## TaAg6Al5 in Cmmm
PBEsol results
mean atomic volume: 16 Å3/atom

## monoclinic Cr10W in #12
HSE06 results
mean atomic volume: 12 Å3/atom

## LaLuAl2O6 in P-3m1
PBEsol results
mean atomic volume: 12 Å3/atom

## monoclinic ordered Co2AlSi1.5Ge0.5 in #8, under 10 GPa
PBEsol results
electronic DOS in a window of about ±0.2 eV centered on the Fermi energy: 0.281 states/eV per atom

## orthorhombic AsIrTe in #29, uniaxially strained by -2.25% along [010]
HSE06 results
distance from Te to its farthest first-shell neighbor: 2.633 Å
avg. transverse strain ε_T: 0.400 %

## VRhPtPd in P4mm
PET-OMat-S (machine-learned potential) results
mean atomic volume: 15 Å3/atom

## Co5PdGe3 in Amm2
r2SCAN results
remark: doubtful
mean atomic volume: 13 Å3/atom

## tetragonal Ni3Zn in #139
vdW-DF results
electronic DOS in a window of about ±0.2 eV centered on the Fermi energy: 1.075 states/eV per atom
spin polarization ratio near the Fermi energy: -32.95 %
maximum spin magnetic moment on a single atom: 0.264 μB

## RuCu3Al6 in P3m1, +3.6% shear strain between [1-100] and [0001]
r2SCAN results
average nearest-neighbor distance ⟨d_NN⟩: 2.467 Å
minimum first-shell distance around Ru: 2.424 Å
distance from Ru to its farthest first-shell neighbor: 2.866 Å

## Zr2WSi2 in P4/mbm
vdW-DF3-opt1 results
mean atomic volume: 17 Å3/atom

## VWCr4 in Pmma
PET-OMat-S (machine-learned potential) results
mean atomic volume: 13 Å3/atom

## cubic cesium hexafluorostannate in #225
PET-MAD-S 1.6+D3(BJ) (machine-learned potential) results
remark: without LO-TO splitting
top zone-centre optical mode: 552 1/cm

## cubic AsTe in #225, +3.6% [001]/[110] shear strain
SCAN results
calculated E_g: 0.0 eV

## monoclinic Sc3Te4 in #12
r2SCAN results
mean atomic volume: 29 Å3/atom

## monoclinic CGe6PbSi6 in #8
PBEsol results
formation energy: 0.2 eV per atom

## rhombohedral AsMg2O6Y in #146, 54% unlike-species pairs, R3 ordering
MACE-MPA-0 (machine-learned potential) results
mean atomic volume: 11 Å3/atom